{"formula": "a C dangling bond (backed by three Si, a C adatom over a second-layer C) with P in place of the C near the interface of SiO2 on the polar faces of 4H-SiC", "case": "0.4 Å into the amorphous SiO2 from interface 1, the Si face, (0001), of 4H-SiC against SiO2", "xc": "HISS", "remark": "one site in one model; shallow levels aren't counted", "stable charge with the Fermi level at the VBM of 4H-SiC [e]": 2, "stable charge with the Fermi level at the CBM of 4H-SiC [e]": 0.00}